PET-OMat-S (machine-learned potential) run on BaEu4Sc in P4/mmm finished: lowest zone-centre optic mode frequency (negative when imaginary) = 33.47 cm-1
MACE-MPA-0+D3(BJ) (machine-learned potential) run on CdZn3O4 in P-4m2 finished: bulk modulus K = 121 GPa
DFT-r2SCAN run on CaB2TiO6 in R-3c finished: mean atomic volume = 10.5 Å³ per atom
DFT-HSE06 run on Sn2PbSi in P-6m2, uniaxial strain ∥ [0001]: -2% finished: mean atomic volume = 31.9 Å³ per atom
r2SCAN+SOC run on TaSi4GeC4 in Cm finished: mean density of states in a window of roughly ±0.2 eV centred on EF = 0.266 states/eV per atom
GAM run on CaTlO6Cl in P312 (remark: without LO-TO splitting) finished: highest optical phonon frequency at Γ = 655 cm-1
PBEsol+D3(BJ) run on Rb2SCl6 in Fm-3m, uniaxial strain ∥ [111]: +1% (remark: without LO-TO splitting) finished: highest optical phonon frequency at Γ = 360 cm-1
PET-OMat-S (machine-learned potential) run on Sc6Ru2LiAg3 in I4mm finished: mean atomic volume = 19.0 Å³ per atom